{"formula": "MoVS2Se2", "sg": "P-6m2, no. 187", "case": "Al dopant on a Mo site, substitution level 1/4", "xc": "rVV10", "mean density of states in a window of roughly ±0.4 eV centred on E_F [states/eV per atom]": 0.578, "DOS spin polarization near E_F [%]": -19.18, "total magnetic moment per cell [Bohr magnetons]": 3.134, "maximum local spin moment [Bohr magnetons]": 0.748}
{"formula": "TiPdAl", "sg": "P63/mmc", "case": "(10-10) surface, 7.7 Å film", "xc": "MS-B86bl", "remark": "doubtful: it includes the strain energy of another functional's geometry", "surface energy γ [J m⁻²]": 2.03}
{"formula": "Zr2Ti4NbN7", "sg": "R-3m, no. 166", "xc": "PET-OMAD-S (machine-learned potential)", "modulus of rigidity (Hill average) [GPa]": 144.1, "E_VRH [GPa]": 364.5, "elastic stiffness constant C11 [GPa]": 434.9, "elastic stiffness constant C12 [GPa]": 136.5, "elastic stiffness constant C13 [GPa]": 196.8, "elastic stiffness constant C33 [GPa]": 390.2}
{"formula": "ordered YSc4Al0.5Ga0.5N6", "sg": "Cm, no. 8", "xc": "DFT-HSE06", "volume per atom [Å³/atom]": 11.4}